| formula | symmetry | system | method | remark | result |
|---|---|---|---|---|---|
| Ag2CuIn2 | C2/m, #12 | - | DFT-LDA | - | density of states within about 0.2 eV of the Fermi level 0.272 states/eV per atom |
| Cr7Si | I4/mmm, #139 | - | GGA-PBEsol | - | density of states within about 0.2 eV of the Fermi level 0.657 states/eV per atom |
| PtNiCu2Al6 | P3m1, #156 | -0.5% (0001) biaxial strain | AM05 | - | density of states within about 0.2 eV of the Fermi level 0.197 states/eV per atom |
| Al4Co5 | I4/mmm, #139 | - | GGA-PBEsol | - | density of states within about 0.2 eV of the Fermi level 1.033 states/eV per atom; spin polarisation near the Fermi level -48.70 %; largest spin moment on one atom 1.142 μB |
| Mn2Ni3 | R-3m, #166 | -2.4% (10-10) biaxial strain | GGA-PBEsol | doubtful | density of states within about 0.2 eV of the Fermi level 1.571 states/eV per atom; largest spin moment on one atom 0.437 μB |
| Zr2ZnAl | Pmmm, #47 | - | HSE | - | density of states within about 0.2 eV of the Fermi level 0.548 states/eV per atom; mean Fermi velocity 3.674 10⁵ m/s |
| Co7Cu | Fm-3m | on the lattice of Pd7Cu | GGA-PBEsol | - | density of states within about 0.2 eV of the Fermi level 1.640 states/eV per atom; spin polarisation near the Fermi level -77.69 %; shear modulus (Hill average) 27.55 GPa; Young's modulus (Hill average) 62.71 GPa; elastic constant C11 51.21 GPa; elastic constant C12 17.73 GPa |
| Ge3Si6C | Imm2, #44 | cell parameters taken from Sn3Si6C | GGA-PBEsol | - | density of states within about 0.2 eV of the Fermi level 0.072 states/eV per atom |
| CsRbNbCl4Br2 | I-4m2, #119 | uniaxial strain ε = -3% along [001] | GGA-PBEsol | - | density of states within about 0.2 eV of the Fermi level 1.100 states/eV per atom; energy relative to the unstrained cell 1.197 meV/atom; uniaxial stress, positive in tension -0.375 GPa |
| Y4Co3Zn | Pmm2, #25 | -1% (010) biaxial strain | r²SCAN | doubtful: it relaxed to a cell whose proportions differ from the given one's by over 8% | density of states within about 0.2 eV of the Fermi level 0.702 states/eV per atom; spin polarisation near the Fermi level -23.97 %; largest spin moment on one atom 1.565 μB; energy relative to the unstrained cell 1.257 meV/atom; mean in-plane stress, positive in tension -0.949 GPa |
| Ir3AgCu2 | P3m1, #156 | -0.5% (10-10) biaxial strain | GGA-PBEsol | - | density of states within about 0.2 eV of the Fermi level 0.824 states/eV per atom; energy relative to the unstrained cell 1.029 meV/atom; mean in-plane stress, positive in tension -2.196 GPa |
| TaW4Ru4 | I4/mmm, #139 | - | optB88-vdW | - | density of states within about 0.2 eV of the Fermi level 1.002 states/eV per atom |
| Ba5Sn | P4/mmm, #123 | - | r²SCAN | - | density of states within about 0.2 eV of the Fermi level 1.403 states/eV per atom; shear modulus (Hill average) 4.32 GPa; Young's modulus (Hill average) 11.47 GPa; elastic constant C11 17.39 GPa; elastic constant C12 10.11 GPa; elastic constant C13 8.56 GPa |
| ordered Cd0.5Hg0.5Se | P4/mmm, #123 | - | HSE03 | - | density of states within about 0.2 eV of the Fermi level 0.232 states/eV per atom; mean Fermi velocity 6.309 10⁵ m/s |
| AuSi4Sb2 | C2/m, #12 | +1% (001) biaxial strain | GGA-PBEsol | - | density of states within about 0.2 eV of the Fermi level 0.382 states/eV per atom; energy relative to the unstrained cell 2.172 meV/atom; mean in-plane stress, positive in tension 1.551 GPa |
| Y2Ni4AlGe3 | P-4m2, #115 | uniaxial strain ε = -1.5% along [100] | r²SCAN | - | density of states within about 0.2 eV of the Fermi level 0.590 states/eV per atom; energy relative to the unstrained cell 1.597 meV/atom; uniaxial stress, positive in tension -2.307 GPa |